At the r2SCAN level, TiSi<sub>3</sub>O<sub>8</sub> (space group P-4m2, tetragonal) (uniaxially strained by +2% along [001]) shows a lattice constant a of 5.331 Å, a lattice constant c of 7.868 Å, a density of 1.932 g/cm³, a mean distance to the nearest neighbour of 1.627 Å, a shortest distance from Ti to its first shell of neighbours of 1.791 Å and a longest distance from Ti to its first shell of neighbours of 1.791 Å.